First-principles data

Calculations on In$_{4}$Pt (P4/mmm, no. 123) with DFT-r2SCAN yield a reflectance (450 nm) of 69 %, a reflectance (550 nm) of 63 %, a reflectance (633 nm) of 62 % and a reflectance (650 nm) of 63 %. With r2SCAN+rVV10, we obtain for C8H4IO3Re (P212121) a quadrupole coupling size (I) of 2093 MHz and a highest NQR line (I) of 628 MHz. With r2SCAN+SOC, we obtain for YOF (P2$_{1}$/c, no. 14) a valence spin splitting of 0.00 meV, a valence spin splitting coefficient α of 0.00 eV Å, a conduction spin splitting of 0.00 meV and a conduction spin splitting coefficient α of 0.00 eV Å. With DFT-HSE06, we obtain for MnLa$_{2}$CaO$_{6}$ (R$\bar{3}$, no. 148) a computed least direct gap of 4.27 eV.